{"compound": "Pd3InAs", "space_group": "P1", "method": "PBEsol", "cell parameter a [Å]": 4.168, "cell length b [Å]": 5.590, "unit-cell parameter c [Å]": 7.540}
{"compound": "Pb5SnTe6", "space_group": "P-3m1", "system": "Bi_Pb defect (site 1 of 3), 1 in 15", "method": "r2SCAN", "cell parameter a [Å]": 4.597, "unit-cell parameter c [Å]": 22.58, "mean dopant–neighbour distance over the 6 closest atoms [Å]": 3.201, "relative change in volume per atom [%]": -0.164}